Relaxed structures from a DFT study of a regular O atom near the interface of amorphous Al2O3 on ZnO(11-20)

They can include metastable forms and reference structures, such as a clean host or a free molecule. Learned potentials proposed many of the starting structures, and made any amorphous part.

A reaction's end (Al50HO139Zn64, charge +1), relaxed in HSE06:
254
Lattice="11.2082 0 0 0 10.4233 0 0 0 24.4161" pbc="T T T"
Zn 7.51 2.636 0.267
O 9.637 1.737 0.533
O 2.1 9.817 0.537
Zn 3.842 5.067 0.594
O 3.93 7.083 0.565
Zn 9.512 10.194 0.569
Zn 1.87 2.602 0.715
O 1.848 4.579 0.695
Zn 2.007 7.786 0.71
O 7.55 9.948 0.682
O 7.558 4.516 0.754
O 9.465 7.206 0.842
O 3.786 2.075 0.873
Zn 9.303 5.188 0.922
Zn 7.636 7.859 0.873
Zn 3.862 0.115 1.108
Zn 10.352 2.497 2.215
Zn 1.067 10.365 2.222
O 1.052 1.912 2.301
O 6.717 2.032 2.27
O 4.726 4.629 2.293
Zn 6.649 5.153 2.288
Zn 4.836 7.733 2.297
O 10.429 9.755 2.289
Zn 6.746 0.092 2.377
Zn 4.898 2.672 2.42
O 10.426 4.494 2.357
Zn 1.044 5.222 2.41
O 6.688 7.147 2.412
O 1.147 7.194 2.388
Zn 10.478 7.791 2.402
O 4.888 9.73 2.461
O 9.502 1.94 3.898
Zn 2.015 2.556 3.921
Zn 7.638 2.603 3.89
O 2.027 9.803 3.882
Zn 9.519 10.386 3.933
O 3.896 1.955 3.964
O 2.01 4.541 3.96
O 7.602 4.576 3.956
Zn 3.866 5.205 3.966
Zn 9.474 5.156 3.977
O 9.512 7.142 3.985
O 3.908 7.184 3.953
Zn 2.054 7.824 4.006
Zn 7.637 7.781 4.004
O 7.652 9.766 3.959
Zn 3.906 10.4 4.053
O 6.71 1.953 5.533
Zn 10.438 2.562 5.52
Zn 1.099 10.393 5.543
O 1.104 1.947 5.557
Zn 4.844 2.587 5.579
O 10.435 4.542 5.579
O 4.813 4.571 5.576
Zn 1.09 5.175 5.591
Zn 6.688 5.191 5.566
O 1.111 7.162 5.6
O 6.705 7.17 5.628
Zn 4.841 7.789 5.591
Zn 10.444 7.78 5.592
O 4.843 9.769 5.639
O 10.441 9.762 5.571
Zn 6.719 10.397 5.58
Zn 7.654 2.571 7.142
O 9.521 1.933 7.154
O 3.912 1.958 7.194
Zn 2.041 2.575 7.176
O 2.03 4.555 7.204
O 7.634 4.553 7.175
Zn 3.893 5.189 7.21
Zn 9.506 5.167 7.198
O 3.912 7.173 7.226
O 9.513 7.151 7.21
Zn 2.04 7.788 7.22
Zn 7.647 7.789 7.239
O 2.023 9.77 7.177
O 7.64 9.766 7.21
Zn 3.896 10.402 7.248
Zn 9.514 10.378 7.208
O 6.731 1.943 8.774
O 1.135 1.953 8.82
Zn 10.47 2.549 8.758
Zn 4.865 2.591 8.794
O 10.453 4.528 8.809
O 4.819 4.577 8.843
Zn 1.115 5.157 8.843
Zn 6.682 5.204 8.76
Zn 4.844 7.812 8.842
Zn 10.463 7.771 8.807
Zn 1.085 10.395 8.799
Zn 6.694 10.388 8.817
O 1.126 7.147 8.857
O 6.713 7.182 8.883
O 4.815 9.789 8.883
O 10.423 9.751 8.863
Zn 7.698 2.61 10.332
O 9.549 1.892 10.382
O 3.977 1.97 10.418
Zn 2.107 2.561 10.43
O 7.612 4.584 10.356
Zn 9.5 5.11 10.424
O 9.504 7.101 10.401
Zn 2.104 7.801 10.43
O 7.626 9.728 10.446
O 1.972 9.764 10.42
O 2.054 4.555 10.464
Zn 3.915 5.211 10.48
O 3.984 7.199 10.505
Zn 7.648 7.754 10.506
Zn 9.499 10.336 10.512
Zn 3.848 10.407 10.508
Zn 10.605 2.455 11.94
O 6.766 1.955 11.983
O 10.482 4.429 12.018
Zn 10.443 7.634 11.997
Zn 6.679 10.365 12.008
O 1.26 1.831 12.084
Zn 4.858 2.6 12.074
Zn 6.783 5.24 12.051
O 1.151 7.156 12.113
Zn 1.03 10.287 12.132
O 4.891 4.634 12.158
Zn 1.135 5.115 12.153
Zn 4.873 7.835 12.189
O 4.824 9.831 12.157
O 10.274 9.595 12.255
O 6.831 7.247 12.358
O 8.007 4.249 13.123
O 2.478 9.408 13.161
O 9.286 1.639 13.31
O 3.678 1.717 13.343
Al 7.744 2.557 13.361
O 2.444 4.281 13.402
O 9.347 6.646 13.382
O 3.652 6.864 13.418
Al 2.118 7.741 13.512
Al 9.683 4.856 13.62
O 7.668 9.61 13.615
Al 3.83 0.003 13.709
Al 2.122 2.49 13.69
Al 3.985 5.133 13.683
Al 7.917 7.702 13.814
Al 9.5 10.085 13.953
O 0.516 2.991 14.238
O 0.17 5.599 14.299
O 11.093 0.33 14.485
O 6.717 1.967 14.676
Al 10.366 2.035 14.766
O 5.162 10.053 14.814
O 4.971 4.318 14.911
O 1.025 8.127 14.897
O 9.477 8.466 14.94
O 9.462 3.721 15.044
Al 10.723 7.114 14.973
Al 6.963 0.189 15.064
Al 1.317 4.472 15.184
O 2.475 0.391 15.346
O 7.361 7.101 15.363
O 8.755 0.451 15.534
Al 1 9.855 15.499
O 2.483 3.017 15.673
O 2.793 5.57 15.708
Al 6.085 3.108 15.914
O 4.82 7.567 16.197
Al 3.759 4.168 16.278
Al 4.999 9.318 16.445
Al 3.129 1.528 16.633
O 10.551 2.024 16.554
O 6.885 4.625 16.572
Al 6.2 6.333 16.587
O 10.133 6.619 16.586
Al 8.654 7.643 16.591
Al 10.12 3.721 16.67
O 6.66 9.956 16.716
O 4.584 2.658 16.836
O 0.434 4.537 16.758
Al 9.842 0.468 16.953
Al 3.44 6.754 17.08
O 0.067 9.818 17.061
O 7.069 2.238 17.318
O 3.939 10.379 17.359
O 4.632 5.4 17.511
O 1.717 6.839 17.684
O 7.249 7.147 17.816
Al 0.202 5.934 17.922
O 9.079 8.851 17.875
Al 7.287 0.634 17.965
Al 7.487 3.806 18.006
O 9.206 4.197 18.1
O 2.237 1.511 18.267
O 8.969 0.849 18.43
O 3.833 7.885 18.533
Al 10.9 8.998 18.69
O 2.852 4.084 18.8
Al 2.898 10.35 18.788
Al 7.709 8.408 18.962
Al 1.435 2.934 19.1
Al 4.572 4.434 19.057
O 10.718 7.229 19.112
Al 2.245 7.656 19.152
O 1.54 9.259 19.166
O 6.293 3.985 19.278
O 0.441 4.671 19.31
O 6.787 9.929 19.27
O 10.981 2.319 19.514
Al 10.031 3.88 19.717
H 4.288 9.07 19.762
Al 9.718 1.217 20.077
O 4.165 9.994 20.128
O 8.602 2.724 20.2
O 10.328 9.874 20.173
O 2.115 6.639 20.499
O 8.112 7.709 20.517
Al 2.329 4.795 20.629
Al 9.777 6.918 20.614
Al 5.859 0.09 20.666
O 4.189 4.797 20.748
O 1.93 2.96 20.849
Al 6.989 3.128 20.757
O 5.954 1.767 20.903
O 9.51 5.176 20.869
O 6.904 4.548 21.828
O 10.979 7.61 21.767
O 10.043 1.096 21.948
Al 10.777 9.838 21.941
O 6.596 9.565 21.962
Al 5.253 5.081 22.103
O 1.245 0.087 22.196
Al 1.631 1.884 22.163
O 5.388 6.843 22.175
Al 1.535 7.035 22.152
Al 7.07 7.734 22.168
O 1.777 5.213 22.318
Al 8.653 4.924 22.48
O 2.832 8.208 22.7
O 8.48 6.756 22.782
O 3.188 1.403 22.882
O 8.691 3.232 22.993
Al 2.696 9.981 23.171
Al 10.055 2.239 23.298
O 0.62 2.769 23.404
O 4.606 4.072 23.449
Al 10.175 7.314 23.545
Al 4.561 7.872 23.464
O 10.097 9.164 23.453
O 10.25 5.211 23.569
Al 4.549 2.289 23.65
Al 0.79 4.955 23.708
Al 6.327 10.058 23.722
O 6.093 1.452 23.823
O 4.483 9.711 23.758
O 0.797 6.895 23.906
O 6.372 8.141 23.885
